Within r2SCAN+rVV10, MgGa2I8 [No. 12] is found to have a magnesium electric field gradient (Vzz) of 0.64 ×10²¹ V/m², an electric field gradient asymmetry η at the magnesium nucleus of 0.02, an abs(CQ) for Mg of 3.07 MHz, a frequency of the uppermost Mg NQR line of 0.920 MHz, a gallium electric field gradient (Vzz) of -2.85 ×10²¹ V/m² and an electric field gradient asymmetry η at the gallium nucleus of 0.82.
Within r2SCAN meta-GGA, IrPt3B2 [No. 12] is found to have a reflectance (λ = 450 nm) of 48 %, a reflectance (λ = 550 nm) of 51 %, a reflectance (λ = 633 nm) of 53 % and a reflectance (λ = 650 nm) of 54 %.